Y-Zn-Ga compound Y2ZnGa3 (Fmmm) by DFT (r2SCAN) -> Y 4d projected DOS at the Fermi level (states/eV per Y atom) 0.93, Zn 3d projected DOS at the Fermi level (states/eV per Zn atom) 0.017, Ga 4s projected DOS at the Fermi level (states/eV per Ga atom) 0.011, Ga 4p projected DOS at the Fermi level (states/eV per Ga atom) 0.26
tantalum niobium beryllium boride TaNbBeB (Amm2) by DFT (r2SCAN) -> Ta 5d projected DOS at the Fermi level (states/eV per Ta atom) 0.57, Nb 4d projected DOS at the Fermi level (states/eV per Nb atom) 0.68, B 2p projected DOS at the Fermi level (states/eV per B atom) 0.063
Ca-Pd-Ga compound Ca3Pd4Ga2 (C2/m) by DFT (r2SCAN) -> Ca 3d projected DOS at the Fermi level (states/eV per Ca atom) 0.26, Pd 4d projected DOS at the Fermi level (states/eV per Pd atom) 0.19, Ga 4s projected DOS at the Fermi level (states/eV per Ga atom) 0.067, Ga 4p projected DOS at the Fermi level (states/eV per Ga atom) 0.75
calcium gallium nitride Ca3GaN (Pm-3m) by DFT (r2SCAN) -> Ca 3d projected DOS at the Fermi level (states/eV per Ca atom) 0.36, Ga 4s projected DOS at the Fermi level (states/eV per Ga atom) 0.017, Ga 4p projected DOS at the Fermi level (states/eV per Ga atom) 1.61, N 2p projected DOS at the Fermi level (states/eV per N atom) 0.18
LaPtZn2Al (Imm2) by DFT (r2SCAN) -> La 5d projected DOS at the Fermi level (states/eV per La atom) 0.99, La 4f projected DOS at the Fermi level (states/eV per La atom) 0.12, Pt 5d projected DOS at the Fermi level (states/eV per Pt atom) 0.28, Zn 3d projected DOS at the Fermi level (states/eV per Zn atom) 0.013, Al 3p projected DOS at the Fermi level (states/eV per Al atom) 0.65
scandium antimonide ScSb2 (Pnma) by DFT (r2SCAN) -> Sc 3d projected DOS at the Fermi level (states/eV per Sc atom) 0.57, Sb 5s projected DOS at the Fermi level (states/eV per Sb atom) 0.027, Sb 5p projected DOS at the Fermi level (states/eV per Sb atom) 0.37
Zr-Au-In compound Zr6Au5In (Immm) by DFT (r2SCAN) -> Zr 4d projected DOS at the Fermi level (states/eV per Zr atom) 1.16, Au 5d projected DOS at the Fermi level (states/eV per Au atom) 0.14, In 5s projected DOS at the Fermi level (states/eV per In atom) 0.029, In 5p projected DOS at the Fermi level (states/eV per In atom) 0.36
protactinium cobalt silicide PaCo6Si4 (P-6m2) by DFT (r2SCAN) -> Pa 6d projected DOS at the Fermi level (states/eV per Pa atom) 0.27, Pa 5f projected DOS at the Fermi level (states/eV per Pa atom) 0.41, Co 3d projected DOS at the Fermi level (states/eV per Co atom) 0.51, Si 3p projected DOS at the Fermi level (states/eV per Si atom) 0.16
TiPTe (Immm) by DFT (r2SCAN) -> Ti 3d projected DOS at the Fermi level (states/eV per Ti atom) 0.16, P 3p projected DOS at the Fermi level (states/eV per P atom) 0.041, Te 5s projected DOS at the Fermi level (states/eV per Te atom) 0.001, Te 5p projected DOS at the Fermi level (states/eV per Te atom) 0.082
rhodium silver boride Rh2AgB (R3m) by DFT (r2SCAN) -> Rh 4d projected DOS at the Fermi level (states/eV per Rh atom) 0.79, Ag 4d projected DOS at the Fermi level (states/eV per Ag atom) 0.059, B 2p projected DOS at the Fermi level (states/eV per B atom) 0.089
Eu-Au-Ga-Al compound EuAu2GaAl (P4/nmm) by DFT (r2SCAN) -> Eu 5d projected DOS at the Fermi level (states/eV per Eu atom) 0.66, Eu 4f projected DOS at the Fermi level (states/eV per Eu atom) 0.90, Au 5d projected DOS at the Fermi level (states/eV per Au atom) 0.11, Ga 4s projected DOS at the Fermi level (states/eV per Ga atom) 0.059, Ga 4p projected DOS at the Fermi level (states/eV per Ga atom) 0.59, Al 3p projected DOS at the Fermi level (states/eV per Al atom) 0.48
Ca-Pd-Ag compound CaPdAg (Imma) by DFT (r2SCAN) -> Ca 3d projected DOS at the Fermi level (states/eV per Ca atom) 0.25, Pd 4d projected DOS at the Fermi level (states/eV per Pd atom) 0.13, Ag 4d projected DOS at the Fermi level (states/eV per Ag atom) 0.039
In-Sn-Bi compound In3Sn2Bi (P2_1/m) by DFT (r2SCAN) -> In 5s projected DOS at the Fermi level (states/eV per In atom) 0.10, In 5p projected DOS at the Fermi level (states/eV per In atom) 0.31, Sn 5s projected DOS at the Fermi level (states/eV per Sn atom) 0.070, Sn 5p projected DOS at the Fermi level (states/eV per Sn atom) 0.40, Bi 6s projected DOS at the Fermi level (states/eV per Bi atom) 0.041, Bi 6p projected DOS at the Fermi level (states/eV per Bi atom) 0.44
scandium aluminum boride Sc3AlB4 (Pmmm) by DFT (r2SCAN) -> Sc 3d projected DOS at the Fermi level (states/eV per Sc atom) 0.46, Al 3p projected DOS at the Fermi level (states/eV per Al atom) 0.11, B 2p projected DOS at the Fermi level (states/eV per B atom) 0.12
lithium chromium protactinium telluride Li3Cr2PaTe6 (C2/m) by r2SCAN+rVV10 -> Cr 3d projected DOS at the Fermi level (states/eV per Cr atom) 0.53, Pa 6d projected DOS at the Fermi level (states/eV per Pa atom) 0.085, Pa 5f projected DOS at the Fermi level (states/eV per Pa atom) 1.34, Te 5s projected DOS at the Fermi level (states/eV per Te atom) 0.010, Te 5p projected DOS at the Fermi level (states/eV per Te atom) 0.14
V9GaGe2 (Pmmm) by DFT (r2SCAN) -> V 3d projected DOS at the Fermi level (states/eV per V atom) 1.45, Ga 4s projected DOS at the Fermi level (states/eV per Ga atom) 0.021, Ga 4p projected DOS at the Fermi level (states/eV per Ga atom) 0.30, Ge 4s projected DOS at the Fermi level (states/eV per Ge atom) 0.018, Ge 4p projected DOS at the Fermi level (states/eV per Ge atom) 0.18
iron germanide Fe13Ge3 (Pm-3m) by DFT (r2SCAN) -> Fe 3d projected DOS at the Fermi level (states/eV per Fe atom) 0.66, Ge 4s projected DOS at the Fermi level (states/eV per Ge atom) 0.048, Ge 4p projected DOS at the Fermi level (states/eV per Ge atom) 0.23
bismuth indium telluride Bi4InTe7 (P-3m1) by r2SCAN+rVV10 -> Bi 6s projected DOS at the Fermi level (states/eV per Bi atom) 0.022, Bi 6p projected DOS at the Fermi level (states/eV per Bi atom) 0.13, In 5s projected DOS at the Fermi level (states/eV per In atom) 0.99, In 5p projected DOS at the Fermi level (states/eV per In atom) 0.017, Te 5s projected DOS at the Fermi level (states/eV per Te atom) 0.006, Te 5p projected DOS at the Fermi level (states/eV per Te atom) 0.31
Y-Cr-Bi compound Y6CrBi2 (P-62m) by r2SCAN+rVV10 -> Y 4d projected DOS at the Fermi level (states/eV per Y atom) 0.63, Cr 3d projected DOS at the Fermi level (states/eV per Cr atom) 0.32, Bi 6s projected DOS at the Fermi level (states/eV per Bi atom) 0.005, Bi 6p projected DOS at the Fermi level (states/eV per Bi atom) 0.060
BaYbCdSbP (Cmc2_1) by r2SCAN+rVV10 -> P 3p projected DOS at the Fermi level (states/eV per P atom) 0.011
MgPt6Sb (Fm-3m) by DFT (r2SCAN) -> Pt 5d projected DOS at the Fermi level (states/eV per Pt atom) 0.70, Sb 5s projected DOS at the Fermi level (states/eV per Sb atom) 0.016, Sb 5p projected DOS at the Fermi level (states/eV per Sb atom) 0.15
aluminum chromium tin oxide AlCrSnO6 (P4_2nm) by r2SCAN+U -> Al 3p projected DOS at the Fermi level (states/eV per Al atom) 0.007, Cr 3d projected DOS at the Fermi level (states/eV per Cr atom) 0.24, Sn 5s projected DOS at the Fermi level (states/eV per Sn atom) 0.001, Sn 5p projected DOS at the Fermi level (states/eV per Sn atom) 0.009, O 2p projected DOS at the Fermi level (states/eV per O atom) 0.046
ScZr11 (P6/mmm) by DFT (r2SCAN) -> Sc 3d projected DOS at the Fermi level (states/eV per Sc atom) 0.54, Zr 4d projected DOS at the Fermi level (states/eV per Zr atom) 0.78
barium cobalt palladium oxide Ba2CoPdO6 (C2/m) by r2SCAN+U -> Ba 5d projected DOS at the Fermi level (states/eV per Ba atom) 0.067, Co 3d projected DOS at the Fermi level (states/eV per Co atom) 0.14, Pd 4d projected DOS at the Fermi level (states/eV per Pd atom) 0.90, O 2p projected DOS at the Fermi level (states/eV per O atom) 0.49